sapphire (Al<sub>2</sub>O<sub>3</sub>), carbon–fluorine defect pair (CAl–FO), charge +1, spin 1/2, about C1 symmetry, nucleus: Al with 6 O at 1.77 to 2.15 Å, 3.12 Å from the atom with the most spin by PBEsol on HSE06 geometries -> quadrupole coupling eQVzz/h of ²⁷Al 7.31 MHz, net spin on the atom (in its Voronoi cell) 0.009 electrons
AlN (aluminum nitride), hafnium–nitrogen defect pair (Hf<sub>Al</sub>–N<sub>i</sub>), charge +1, spin 1/2, about C1 symmetry, nucleus: Al with 4 N at 1.86 to 1.93 Å, 2.35 Å from the atom with the most spin by DD-PBE0 on HSE06 geometries -> quadrupole coupling eQVzz/h of ²⁷Al 12.7 MHz, net spin on the atom (in its Voronoi cell) 0.019 electrons